Q: What does RPBE give for Mo substituting for Al at the Σ3 (112)[1-10] symmetric tilt grain boundary in CsCl-type RhAl (one solute atom per 0.87 nm²) (remark: not checked against measurements)?
A: The min E_seg vs. substitutional solute in bulk RhAl (E_seg < 0: segregation favored) is -0.59 eV.